Calculated properties

[DFT (PBEsol)] MoAs2 (P63/mmc), on the lattice of CrAs2: lowest zone-centre optic mode frequency (negative when imaginary) = 43.23 cm^-1
[r2SCAN meta-GGA] Ti6HfNb2In3 (Cmmm, No. 65), biaxial ε∥ = +1.2%, (001) plane: lowest zone-centre optic mode frequency (negative when imaginary) = 31.38 cm^-1
[r2SCAN meta-GGA] RaBi2O6 (P-31m, No. 162): lowest zone-centre optic mode frequency (negative when imaginary) = 69.60 cm^-1, relative permittivity εr (electronic contribution, averaged over directions) = 3.965, polarization-averaged long-wavelength refractive index = 1.991
[rVV10] MgSnGe2O6 (R3): lowest zone-centre optic mode frequency (negative when imaginary) = 59.91 cm^-1
[EAM (force field)] Cu2Al3 (P-3m1, No. 164), +2% [11-20] uniaxial strain: lowest zone-centre optic mode frequency (negative when imaginary) = 176.3 cm^-1
[DFT (PBEsol)] lead titanate (R3m, No. 160), at the lattice parameters of PbHfO3: lowest zone-centre optic mode frequency (negative when imaginary) = 65.53 cm^-1, relative permittivity εr (electronic contribution, averaged over directions) = 6.449, polarization-averaged long-wavelength refractive index = 2.539, birefringence Δn (ne − no) = -0.336 [measured: unstrained PbTiO3 (P4mm): electronic permittivity = 7 (300 K), refractive index = 2.668 (ceramic, at 633 nm)]
[HSE06 hybrid DFT] GaB2As2Sb (P3m1, No. 156): lowest zone-centre optic mode frequency (negative when imaginary) = 70.95 cm^-1
[r2SCAN meta-GGA] wurtzite GaN (P63mc): lowest zone-centre optic mode frequency (negative when imaginary) = 142.6 cm^-1
[BEEF-vdW] LiGaTe2 (I4/mcm): lowest zone-centre optic mode frequency (negative when imaginary) = -204.9 cm^-1
[HSE06 hybrid DFT] SnB2TiS6 (R-3, No. 148), biaxial ε∥ = +0.5%, (0001) plane: lowest zone-centre optic mode frequency (negative when imaginary) = 13.77 cm^-1
[DFT (PBEsol)] Mg3RuGa3Ge2 (P-62m): lowest zone-centre optic mode frequency (negative when imaginary) = 95.28 cm^-1
[PET-MAD-S 1.6 (machine-learned potential)] HfZrCN (P-6m2, No. 187): lowest zone-centre optic mode frequency (negative when imaginary) = 83.78 cm^-1
[DFT (PBEsol)] ordered Si0.5Ge2.5P4 (Cc, No. 9): lowest zone-centre optic mode frequency (negative when imaginary) = 53.94 cm^-1
[r2SCAN meta-GGA] zinc metatitanate (P-1, No. 2), +2% (001) biaxial strain, out-of-plane dimension fixed: lowest zone-centre optic mode frequency (negative when imaginary) = 58.21 cm^-1, relative permittivity εr (electronic contribution, averaged over directions) = 3.708, polarization-averaged long-wavelength refractive index = 1.926
[DFT (PBEsol)] Zr6PtAl2 (P-62m, No. 189): lowest zone-centre optic mode frequency (negative when imaginary) = 91.60 cm^-1
[r2SCAN meta-GGA] hexagonal Ga2S3 (P61), -1% biaxial strain in the (0001) plane: lowest zone-centre optic mode frequency (negative when imaginary) = 44.96 cm^-1, relative permittivity εr (electronic contribution, averaged over directions) = 5.532, polarization-averaged long-wavelength refractive index = 2.352, birefringence Δn (ne − no) = 0.034 [measured: unstrained Ga2S3 (β, monoclinic, Cc): size of the birefringence = 0.0239 (single crystal); unstrained Ga2S3 (γ, F-43m): electronic permittivity = 5.8 (298 K, infrared reflectivity)]